Calculated properties

Crystal	Space group	System	Functional	Remark	Result
MgAl$_{2}$	I4$_{1}$/amd	(001) top surface, current along [100], single crystal with fully diffuse surfaces	r²SCAN + a Boltzmann size-effect model	not checked against measurements; its bulk resistivity comes from a calculation that missed its lab check	thin-film resistivity at 295 K (5 nm thick) 10.7 μΩ cm; thin-film resistivity at 295 K (10 nm thick) 8.36 μΩ cm; thin-film resistivity at 295 K (20 nm thick) 6.94 μΩ cm
gas-phase dissociative electron attachment e⁻ + AlMe(SMe) → Al(SMe) + CH3⁻	-	-	ωB97M-V//ωB97X-D3(BJ)	not checked against measurements	thermochemical threshold energy at 0 K 1.55 eV
ZnMe2 adsorbed on α-quartz SiO2(0001) with 9.7 geminal silanols per nm²	-	coverage 0.70 per nm², intact	r²SCAN+rVV10	-	deformation energy of the surface 0.02 eV; deformation energy of the adsorbate 0.01 eV; interaction energy of the deformed adsorbate and surface -0.48 eV; nonlocal dispersion term of the adsorption energy -0.23 eV
5-layer stack of WSe2 in AbA CaC BcB CaC AbA stacking	-	sites lettered from the bottom, anions in capitals	optB86b-vdW	not checked against measurements	mean electrostatic potential at layer 2's atoms minus layer 1's (from the bottom) 58.6 mV; mean electrostatic potential at layer 3's atoms minus layer 2's (from the bottom) 49.6 mV; mean electrostatic potential at layer 4's atoms minus layer 3's (from the bottom) -49.6 mV; mean electrostatic potential at layer 5's atoms minus layer 4's (from the bottom) -58.6 mV
amorphous gallium zinc oxide with an atomic Ga:Zn ratio of 1:1	-	O atom (neighbours Ga at 1.82 Å (which has 4 O), Zn at 1.92 Å (4 O), Zn at 1.97 Å (4 O); 2.42 Å from the defect) at interstitial H (charge 0; as H on metal; nearest metals Zn at 1.8 Å, Zn at 1.9 Å, Zn at 2.2 Å, Zn at 2.6 Å and Zn at 2.8 Å)	HSE06 on r²SCAN geometries	a learned potential made the glass; the structure isn't a minimum in HSE06; this form is never the stable one in HSE06	net s spin on the atom (in its PAW sphere) 0.006 electrons; net p spin on the atom (in its PAW sphere) 0.096 electrons
the reaction MoF* → Mo* + F* on Si-terminated tetragonal MoSi2(112) precovered with 12.1 F per nm²	-	1.24 nm² cell	RPBE//rev-vdW-DF2	the surface itself rearranges; the barrier may be too high, as the path starts above the reactants' lowest state; the layer rearranges into a higher form than its reference, and a lower one may exist; may include a further rebuilding of the surface	activation barrier from the adsorbed reactant 3.26 eV
bare C54 TiSi$_{2}$(001) surface	-	tricarbonyl(1,3-cyclohexadiene)ruthenium adsorbed, 1.57 nm² cell	r²SCAN+rVV10	not checked against measurements; includes a rearrangement of the surface; the adsorbed molecule has a nearly broken bond; the slab has a lower form	molecular adsorption energy (negative if bound) -3.22 eV
non-crystalline In–Ga–Zn oxide with [In]:[Ga]:[Zn] = 2:1:2	-	O atom (neighbours Ga at 1.80 Å (which has 4 O), In at 2.11 Å (5 O), In at 2.17 Å (5 O); 1.6 Å from the defect) at an O vacancy (charge +2; the missing O was bonded to 2 In, 1 Ga and 1 Zn; nearest metals Zn at 2.0 Å, Ga at 2.4 Å, In at 2.4 Å, In at 2.4 Å and Zn at 3.2 Å), 1 eV broadening, energy scale calibrated to ZnO's measured peak	LAK with a full core hole on r²SCAN geometries	not checked against measurements; a learned potential made the glass; includes a lasting rearrangement of the glass	peak cross-section of the O K-edge absorption (1st of 4 peaks) 1.07 Mb; peak cross-section of the O K-edge absorption (2nd of 4 peaks) 0.83 Mb; peak cross-section of the O K-edge absorption (3rd of 4 peaks) 0.47 Mb; peak cross-section of the O K-edge absorption (4th of 4 peaks) 0.55 Mb
Cu(acac)2 adsorbed on Al-terminated θ-CuAl2(001) precovered with 5.5 CH3 per nm²	-	1.83 nm² cell, acac: acetylacetonate	rev-vdW-DF2	this method missed its lab check on clean surfaces; a bond is so stretched that an adsorbate may be little more than its pieces; the layer rearranges into a higher form than its reference, and a lower one may exist	adsorption energy (negative if bound) -3.42 eV
amorphous InGaZnO4	-	Zn atom (bonded to 5 O; 3.22 Å from the defect) at interstitial H (charge -1; as a hydroxyl; nearest metals Ga at 2.3 Å, Ga at 2.4 Å, Ga at 2.7 Å, Zn at 2.7 Å and Zn at 2.7 Å)	DFT (r2SCAN)	not checked against measurements; a learned potential made the glass; the structure isn't a minimum in HSE06; it may ionize in a larger cell; metals trap two of the electrons, and in HSE06 such forms are almost never as stable as charge +1; includes a lasting rearrangement of the glass; without the cell's charged background, about 0.2 eV higher per unit of positive charge; with the core hole its sign may differ	initial-state Zn 1s binding-energy shift (relative to its element's mean in the defect-free film) 0.56 eV; initial-state Zn 1s binding-energy shift (relative to the same atom without the defect) 0.47 eV
*BCl$_{3}$ → *BCl$_{2}$ + *Cl over W(110)	-	-	harmonic transition-state theory on RPBE//rev-vdW-DF2	-	log10 of the forward rate constant in s⁻¹ (200 °C) 11.8; log10 of the forward rate constant in s⁻¹ (300 °C) 12.1; log10 of the forward rate constant in s⁻¹ (400 °C) 12.2; log10 of the backward rate constant in s⁻¹ (300 °C, per site at unit coverages) 4.8; log10 of the reaction probability per collision from the gas (300 °C) 0.0
V	Im-3m	C trapped at a vacancy	DFT (r2SCAN)	not checked against measurements; run without spin, though r2SCAN would give the crystal moments	log10 of the vacancies per host atom needed to trap half of the C (100 °C) -5.8; log10 of the vacancies per host atom needed to trap half of the C (400 °C) -3.6; log10 of the vacancies per host atom needed to trap half of the C (800 °C) -2.6
AlN (wurtzite), B content 16.7% and Y content 16.7% of cation sites	-	stress-free, one quasi-random Al32B8Y8N48 cell	r²SCAN+rVV10	-	volume per cation site 21.83 Å³; c/a ratio 1.513; mean internal parameter u 0.3859
H$_{3}$PO$_{4}$-facilitated splitting of the SiF$_{3}$-OB(OH)$_{2}$ cluster (borosilicate glass model) at its Si-O linkage by a water molecule in aqueous medium	-	3 further explicit waters, etchant at 1 mol/L, associative path	ωB97M-V/C-PCM//B3LYP-D4	this method missed its lab check; the change with temperature is unreliable	log10 of the Eyring rate per bond in s⁻¹ (80 °C, 1 mol/L of etchant) 2.5; log10 of the Eyring rate per bond in s⁻¹ (160 °C, 1 mol/L of etchant) 2.4
monoclinic (P21/c) HfO2 with Ni on 3.12% of the cation sites and compensating vacancies on 1.56% of the O sites	-	stress-free, one quasi-random Hf31NiO63 cell	DFT (r2SCAN)	-	mean static permittivity (at fixed strain) 17.7; lowest principal static permittivity (at fixed strain) 14.5; middle principal static permittivity (at fixed strain) 19.0; highest principal static permittivity (at fixed strain) 19.6
polar-face SiO$_{2}$/4H-SiC structure with one Si atom near the interface replaced by C	-	5.8 Å into the 4H-SiC from interface 1, the Si face, (0001), of 4H-SiC against SiO2	hybrid DFT (HSE06)	one site in one model; one charge is only metastable; this method missed its lab check	transition level above valence band of 4H-SiC (+1/0) -0.19 eV
a free-standing (110) film of 10 cation layers cut from rock salt (Fm-3m) MgO	-	2×2 cell, with 2 × (O replaced by NH) on each face per 50 Å² cell	r²SCAN+rVV10	not checked against measurements; sensitive to the arrangement of H	mean bond length in cation layer 1 (counted from the face with the higher vacuum level) 2.047 Å; mean bond length in cation layer 2 (counted from the face with the higher vacuum level) 2.101 Å; mean bond length in cation layer 3 (counted from the face with the higher vacuum level) 2.094 Å; mean bond length in cation layer 4 (counted from the face with the higher vacuum level) 2.093 Å; mean bond length in cation layer 5 (counted from the face with the higher vacuum level) 2.093 Å; mean bond length in cation layer 6 (counted from the face with the higher vacuum level) 2.093 Å
HCN(a) → CN(a) + H(a) on HfN(100)-Hf/N	-	-	harmonic transition-state theory on rev-vdW-DF2	this method missed its lab check on barriers; the program warned about an electronic state	log10 of the forward rate constant in s⁻¹ (200 °C) 5.6; log10 of the forward rate constant in s⁻¹ (300 °C) 7.0; log10 of the forward rate constant in s⁻¹ (400 °C) 7.9; log10 of the backward rate constant in s⁻¹ (300 °C, per site at unit coverages) 1.8
Cl-precovered Mo(110) (5.3 Cl per nm²) with adsorbed MoOCl$_{4}$	-	1.12 nm² cell	rev-vdW-DF2	the layer rearranges into a higher form than its reference, and a lower one may exist; it may split as it lands	net Bader charge on the adsorbate -1.96 e; work function change on adsorption 0.80 eV; highest harmonic wavenumber of the adsorbate 475 cm-1
dissociative electron capture by gaseous TiH$_{2}$Cl$_{2}$ to give TiHCl$_{2}$⁻ and atomic hydrogen	-	-	PBE0-D3(BJ)//ωB97X-D3(BJ)	not checked against measurements	thermochemical threshold energy at 0 K 0.28 eV
non-crystalline In–Ga–Zn oxide with [In]:[Ga]:[Zn] = 2:2:1	-	In atom (neighbours O at 2.11, 2.13, 2.14, 2.17 and 2.30 Å; nearest metal Ga at 3.04 Å), defect-free, quenched sample 8	r²SCAN ΔSCF	not checked against measurements; a learned potential made the glass	core-level In 3d binding-energy shift (relative to its element's mean in the defect-free film) 0.50 eV
the reaction CH3N(C)CH2* → CH3N(C)CH* + H* on Ru(0001)	-	-	optB88-vdW//rev-vdW-DF2	not checked against measurements	reaction energy (each species adsorbed separately) 0.08 eV
zinc-blende SiGe	-	defect pair of a hydrogen interstitial and a hydrogen interstitial ($\mathrm{H_{i}}$–$\mathrm{H_{i}}$), an ordered alloy, charge 0, atom: Si with 4 Ge at 2.39 to 2.43 Å, 2.2 Å from the defect	HSE06 ΔSCF on r²SCAN geometries	such values missed their lab check; one k-point can split like atoms by about 0.3 eV; the frozen core may make Si's shifts 10 to 20% too large	core-level Si 2p binding-energy shift (relative to the perfect crystal) 0.04 eV
non-crystalline In–Ga–Zn oxide with [In]:[Ga]:[Zn] = 5:1:6	-	O atom (of a hydroxyl; neighbours Zn at 2.07 Å (which has 4 O), Zn at 2.11 Å (4 O), In at 2.23 Å (5 O); H at 0.992 Å; 0.99 Å from the defect) at interstitial H (charge -1; as a hydroxyl; nearest metals Zn at 2.1 Å, In at 2.4 Å, Zn at 2.5 Å, Zn at 2.6 Å and Zn at 2.9 Å)	LAK on r²SCAN geometries	such values missed their lab check; a learned potential made the glass; the structure isn't a minimum in HSE06; it may ionize in a larger cell; metals trap two of the electrons, and in HSE06 such forms are almost never as stable as charge +1; includes a lasting rearrangement of the glass	quadrupole coupling C_Q of ¹⁷O -4.59 MHz; field-gradient asymmetry η 0.43
cleavage of the Si–Ge bond by aqueous HF$_{2}$⁻ in the Si(GeH$_{3}$)(OH)$_{2}$-GeH$_{3}$ cluster model of SiGe	-	3 further explicit waters, etchant at 1 mol/L, associative path	r²SCAN-D4/SMD//B3LYP-D4	this method missed its lab check	Gibbs energy of the reactant complex relative to the separated reactants (25 °C) 5.9 kJ/mol; Gibbs energy of the first transition state relative to the separated reactants (Si-F forms, 25 °C) 47.6 kJ/mol; Gibbs energy of the first intermediate relative to the separated reactants (adduct, 25 °C) 26.8 kJ/mol; Gibbs energy of the second transition state relative to the separated reactants (Si-Ge breaks, 25 °C) 30.1 kJ/mol; Gibbs energy of the second intermediate relative to the separated reactants (with the bond broken and a new group on the center, 25 °C) 8.4 kJ/mol; Gibbs energy of the third transition state relative to the separated reactants (H transfer, 25 °C) 16.0 kJ/mol
NbIr	Pmma	-	DFT (PBEsol)	the lattice has imaginary phonons at 295 K in one or more functionals	lattice constant a 13.6677 Å; lattice constant b 2.8376 Å; lattice constant c 4.8199 Å
amorphous indium gallium oxide with an atomic In:Ga ratio of 1:2	-	In atom (bonded to 5 O; 2.15 Å from the defect) at an O vacancy (charge 0; the missing O was bonded to 4 In; nearest metals In at 1.9 Å, In at 2.1 Å, In at 2.2 Å, Ga at 3.3 Å and In at 3.6 Å)	DFT (r2SCAN)	such values missed their lab check, which had only other elements; a learned potential made the glass	quadrupole coupling C_Q of ¹¹⁵In -153 MHz; field-gradient asymmetry η 0.86
gas-phase reaction TaBr5 + NH3 → TaBr4(NH2) + HBr	-	-	transition-state theory on CCSD(T)//PBE0-D3(BJ)	not checked against measurements; the barrier from the reactants' complex may be much higher	log10 of the rate per molecule in s⁻¹ under 100 Pa of the co-reactant (200 °C) -0.9; log10 of the rate per molecule in s⁻¹ under 100 Pa of the co-reactant (300 °C) -0.3; log10 of the rate per molecule in s⁻¹ under 100 Pa of the co-reactant (400 °C) 0.1
anosovite-type Ta$_{3}$N$_{5}$	-	lithium interstitial ($\mathrm{Li_{i}}$)	DFT (r2SCAN)	-	Bader charge of the Li atom (defect charge +1) 0.90 e
Ru_Pt in free-standing monolayer 1T-PtSe$_{2}$	-	-	hybrid DFT (HSE06)	a hybrid suits the metal reservoir poorly; a lower bound, as the guest's own compounds aren't counted; not checked against measurements	formation energy when neutral (Pt-rich, with Ru from hcp Ru) 1.18 eV; formation energy when neutral (Se-rich, with Ru from hcp Ru) -0.37 eV
the reaction Ru(Me-amd)2(CO)* → Ru(Me-amd)2* + CO* on Al-terminated RuAl(100)	-	Me-amd: N,N'-dimethylacetamidinate	r²SCAN+rVV10//rev-vdW-DF2	this method puts whole depositions too far uphill	reaction energy (each species adsorbed separately) 1.71 eV
[FeF$_{3}$(OH)]²⁻ in aqueous solution	-	distorted tetrahedral, quintet	B3LYP-D4/C-PCM with no outer waters	-	shortest bond length from Fe to F 1.976 Å; longest bond length from Fe to F 1.984 Å; bond length from Fe to hydroxide 1.985 Å